With r²SCAN+rVV10, we obtain for Hf2S8TaW (P3m1, #156) an elastic constant C33 of 43.20 GPa, an elastic constant C44 of 14.07 GPa and a Poisson's ratio (Hill average) of 0.209.
Calculations on Co4Si (I4/m, #87) (nonmagnetic calculation) with WC (remark: doubtful: it includes the strain energy of another functional's geometry) yield an energy relative to the ferromagnetic start of 2.68 meV per Co atom.
Calculations on CuLa3PbS7 (P63, #173) with hybrid DFT (HSE06) yield a density of 5.287 g/cm³, a mean distance to the nearest neighbour of 2.494 Å, a lattice constant a of 10.28 Å, a lattice constant c of 6.260 Å and a mean distance from the Pb site to its 4 nearest neighbours of 2.477 Å.
Calculations on Co3MoRu3Ta (P-4m2, #115) ([100], [001] shear strain component = +0.75%) with DFT (PBEsol) yield a density of states within about 0.2 eV of the Fermi level of 0.929 states/eV per atom, an energy relative to the unstrained cell of 0.440 meV/atom and a shear stress of 1.462 GPa.